CoSc4As [P4/mcc, tetragonal]; r²SCAN; volume: 20.1 Å³/atom